Computed values

Crystal, Space group, System, Theory, Result, observed
Mg2Al2Se4S, P-3m1, -, "the RPA on parting layers (on PBEsol's orbitals, with r²SCAN+rVV10's spacing and relaxation)", exfoliation energy by the RPA 10.2 meV/Å², -
CeIr2, Fd-3m, (1 1 1) slab, GGA-PBEsol, surface energy 2.1 J/m2, -
bismuthinite (Bi2S3), Pnma, -, r²SCAN+rVV10, density 6.81 g/cm³; energy above competing phases -83 meV/atom; cohesive energy 3.32 eV/atom, "density = 6.78 g/cm³ (bismuthinite), cohesive energy = 1393.7 kJ/mol (298 K, enthalpy of atomisation at 298.15 K)"
ordered Sb2Se0.75S2.25, P-1, (0 0 1) slab, r²SCAN+rVV10, semilocal electron affinity 4.04 eV; semilocal ionisation energy 5.34 eV, -
wurtzite-kesterite Ag2ZnSiS4, -, -, r²SCANh, computed band gap 2.9 eV, "band gap = 3.28 eV (monoclinic, direct)"
Sb3Se4, C2/m, (201) surface, r²SCAN+rVV10, ionization energy 4.9 eV, -
Ag2SiO3, P212121, -, DD-RSH-CAM with spin-orbit coupling, computed band gap 3.1 eV, -
InAsS3, Cmc21, oxygen interstitial defect (O_i), the study of a defect in DD-RSH-CAM (with r²SCAN+rVV10's lattice and size correction), "defect's acceptor level by DD-RSH-CAM, above the valence-band top 1.32 eV; defect's deepest level by DD-RSH-CAM, from the nearer band edge 0.17 eV", -